Calculated properties

formula & space group & system & theory & remark & result \\
\hline
VWMoRu & F-43m, cubic & (110) slab, 8.7 Å thick & MS1 & - & calculated E_g 0.0 eV \\
InAlSe2 & I4/mcm & - & TM & - & density of states N(E) averaged over approximately E_F ± 0.4 eV 0.118 states/eV per atom \\
CoNi7Si2Ge2 & Pm, monoclinic & aluminum on the silicon site (AlSi) (next to 10 Ni), 1 out of 4 & r²SCAN & - & unit-cell parameter a 5.010 Å; b-axis lattice constant 3.723 Å; c-axis length 7.151 Å; average distance from the impurity site to the 10 nearest atoms 2.459 Å; relative change in volume per atom 0.339 % \\
Pt2Pd5 & C2/m & (001) surface, 12.2 Å film & r²SCAN & - & electron work function 4.8 eV \\
Mg3HfZr12 & P4/mmm, tetragonal & copper on the magnesium site (CuMg) (site 1 of 2), 1 out of 6 & r²SCAN & - & ΔE_sub 0.3 eV \\
In2Ti2O7 & C2/m, monoclinic & - & GGA-PBEsol & without LO-TO splitting & top zone-centre optical mode 865 cm-1 \\
Y2RuNi3Ga4 & P-4m2, tetragonal & neutral nickel vacancy (VNi) (4-fold site), 30-atom supercell, elemental reference states & GGA-PBEsol & - & E_f 1.5 eV \\
Tl2TcCl6 & Fm-3m, cubic & - & r²SCAN & - & density of states N(E) averaged over approximately E_F ± 0.4 eV 0.835 states/eV per atom \\
VPt2Se6 & P-31m, trigonal & indium on the platinum site (In_Pt), doped with 25% indium & HSE06+D3(BJ) & - & net spin magnetization integrated over the cell 1.777 μ_B; maximum site-projected spin moment 1.280 μ_B \\
PdAuCu2Sn2 & Imma & - & OFR2 & doubtful & density of states N(E) averaged over approximately E_F ± 0.4 eV 0.356 states/eV per atom \\
Ta6Mo & R-3 & - & r²SCAN & - & cell volume per atom 18 Å³ per atom \\
InGa2AlAs4 & I-42m, tetragonal & neutral arsenic vacancy (VAs), 32 atoms/cell & HSE06 & - & calculated maximum gap around the Fermi energy 0.404 eV; calculated HOMO-LUMO energy gap ΔE_HL 0.000 eV \\